According to r2SCAN+rVV10, MgY3La4Te8 (space group R-3m) has a formation energy of -1.6 eV/atom. According to r2SCAN+rVV10, Y6Ge2SbSe3 (space group C2/m) has a formation energy of -1.7 eV/atom. According to DFT (r2SCAN), NiCo9W2 (space group P4/mmm) has a formation energy of 0.1 eV/atom. At the DFT (r2SCAN) level, Pt5Pd5Ta2 (space group C2/m) shows a formation energy of -0.5 eV/atom. At the DFT (r2SCAN) level, NiFe3N (space group Cmcm) shows a formation energy of 0.0 eV/atom. At the DFT (r2SCAN) level, Sc3Pt12Al (space group P4/mmm) shows a formation energy of -1.0 eV/atom. According to DFT (r2SCAN), Mg2Sr4Ba5 (space group Pbam) has a formation energy of 0.0 eV/atom. At the DFT (r2SCAN) level, Ti8Ni3Ru (space group P4/mmm) shows a formation energy of -0.3 eV/atom. At the DFT (r2SCAN) level, CaMg9Zn3 (space group C2/m) shows a formation energy of -0.1 eV/atom. According to r2SCAN+rVV10, ThBaAs2 (space group R-3m) has a formation energy of -1.6 eV/atom. At the r2SCAN+rVV10 level, Tl2SbF5 (space group Cmcm) shows a formation energy of -2.3 eV/atom. At the r2SCAN+rVV10 level, Pb2LiNaBr6 (space group R3) shows a formation energy of -1.3 eV/atom.